First-principles data

| Formula | Space group | Case | Method | V/N [A^3/atom] |
|---|---|---|---|---|
| Al7Cr | Fm-3m | - | DFT-r2SCAN | 16 |
| ZrHf2N4 | Cmcm | - | r²SCAN+rVV10 | 12 |
| TaRu7 | P-6m2 | - | BEEF-vdW | 14 |
| Y5Sb4Se | Immm | - | r²SCAN+rVV10 | 28 |
| Cu3Sr2 | Cmce | spin-restricted | DFT-r2SCAN | 23 |
| Mg8Cd15ZnS24 | P1 | - | r²SCANh | 24 |
| InNi2Nd | Pmma | - | DFT-r2SCAN | 19 |
| Hf7MnSrO16 | P1 | - | PBE0 | 12 |